Simulation summary

1. CuAgZn4 (space group P4/mmm): DFT (r2SCAN) L* (CIELAB colour) 84, a* value -1, color parameter b* -1, C* 2
2. TaNi4Pd (space group F-43m, cubic): DFT (r2SCAN) log-log slope of magnetic moment versus volume 5.73, bulk modulus of elasticity 241 GPa